Computed values

[r2SCAN meta-GGA] V_O with 2 added F near the a-SiO2/a-InGaZnO4 interface, 0.8 Å into the amorphous InGaZnO4 from interface 1 (remark: one site in one model; a lower structure may be missing; not checked against measurements): passivation reaction energy (negative if exothermic) exchanging atoms with F2 molecules (Fermi level at mid-gap of amorphous InGaZnO4) = -6.34 eV, passivation reaction energy (negative if exothermic) from 2 HF, releasing H2 (Fermi level at mid-gap of amorphous InGaZnO4) = -0.70 eV